Computed values

BCl2 adsorbed on the hydroxylated α-Al2O3 (0001) surface (15.3 bridging OH nm⁻²), coverage 0.73 per nm², intact by HSE06-D3//r2SCAN+rVV10 (remark: not checked against measurements) -> adsorption energy (negative if bound) -1.84 eV
AlCl2I* dissociation to AlClI* + Cl* on the RhAl(110) surface exposing both Al and Rh by rev-vdW-DF2 (remark: this method missed its lab check; a pose with a barely broken bond is lower; the saddle has no imaginary mode on a rigid slab; the top lies below the separated reactants or products) -> activation barrier from the adsorbed reactant 0.02 eV
amorphous multicomponent oxide with In, Ga and Zn cations in a mole ratio of 1:3:6, O atom (bonded to 4 Zn; 2.98 Å from the defect) at an O vacancy holding one H (charge +1; as H on metal; the missing O was bonded to 1 In, 2 Ga and 1 Zn; nearest metals Ga at 1.8 Å, Zn at 1.9 Å, In at 2.6 Å, Ga at 2.9 Å and Ga at 3.3 Å) by HSE06 on r2SCAN geometries (remark: such values missed their lab check; a learned potential made the glass; includes a lasting rearrangement of the glass) -> quadrupole coupling C_Q of ¹⁷O 1.60 MHz
the gas-phase dissociative electron attachment e⁻ + HfMeF3 → HfF3⁻ + CH3 by B2GP-PLYP-D3(BJ)//ωB97X-D3(BJ) (remark: not checked against measurements) -> thermochemical threshold energy at 0 K 2.18 eV
N dopant on the O site at the 180° (010) domain wall in orthorhombic Pca2_1 HfO2, with the tetragonal pattern reversed and the polar layers in register, which is locally Pbca, at +1% biaxial strain across the polar axis, charge -1, defect at (0.25, 0.25, 0.25) of the non-polar parent's cell, 4-fold O site, one defect per 53 Å² of wall, wall moving with oxygen crossing the cation plane by PBEsol on r2SCAN+rVV10 geometries (remark: not checked against measurements) -> barrier for the same area of wall without the defect 0.836 eV
tetragonal PbTiO3(001) thin film (space group P4mm) with platinum (001) top and bottom electrodes shorted together, 17 cation planes thick, ending in TiO2, fcc Pt strained to fit the film, abrupt single-domain model, with Zr in place of all the outermost cations at its top interface, polarized away from the top interface by RPBE on r2SCAN+rVV10 geometries (remark: not checked against measurements) -> out-of-plane electric field in the film (negative if it opposes the polarization) -0.1 MV/cm
gas-phase reaction e + SnCl3(NCO) → NCO⁺ + SnCl3 + 2e by PBE0-D3(BJ)//ωB97X-D3(BJ) (remark: not checked against measurements) -> thermochemical threshold energy at 0 K 15.12 eV
monoclinic InGaZnO4 (P2/m), Cr-on-Ga substitution, with its cations ordered, net spin 2 μB at charge +1 and 3 μB at charge 0 by HSE06 (remark: such energies were too low in their lab check) -> vertical photoionization energy (electron release from charge 0) 2.34 eV, vertical emission energy if radiative (hole capture at charge 0) 0.68 eV
aqueous cleavage of the Si-N bond of Si(NHSiH3)2F-NHSiH3 (a cluster model of silicon nitride) by HO2⁻ (keeping its O-O bond), 3 further explicit waters, etchant at 1 mol/L, associative path by ωB97M-V/SMD//B3LYP-D4 (remark: this method missed its lab check; ωB97M-V's Si-N barriers are far below those from measured etch rates) -> Gibbs energy barrier at 25 °C (largest rise from the reactants or any minimum reached first) 39.9 kJ/mol, log10 of the Eyring rate per bond in s⁻¹ (25 °C, 1 mol/L of etchant) 5.8
gas-phase electron-impact dissociative ionization CF3CHO + e⁻ → H⁺ + CF3CO + 2e⁻, parent molecule: trifluoroacetaldehyde by r2SCAN-D4//ωB97X-D3(BJ) -> thermochemical threshold energy at 0 K 17.34 eV
wet-etch step in which HF in water breaks the Si-O bond of the SiO2 cluster model Si(OSiH3)(OH)2-OSiH3, 3 further explicit waters, etchant at 1 mol/L, associative path by PBE0-D3(BJ)/SMD//B3LYP-D4 (remark: this method missed its lab check; the change with temperature is unreliable) -> log10 of the Eyring rate per bond in s⁻¹ (80 °C, 1 mol/L of etchant) 2.7
bare Pt(111), reaction [C2H4O]H* + MoO2Cl2 → [C2H4O]MoO2Cl* + HCl at a full inhibitor layer of ethanol (bound by EtOH → C2H5O* + ½ H2; 4.2 per nm²), less one molecule per cell,, 1.67 nm² cell by optB88-vdW//r2SCAN+rVV10 (remark: not checked against measurements) -> reaction energy (from the separated reactants to the adsorbed products) -0.37 eV, reaction energy (from the separated reactants to the separated products) -0.24 eV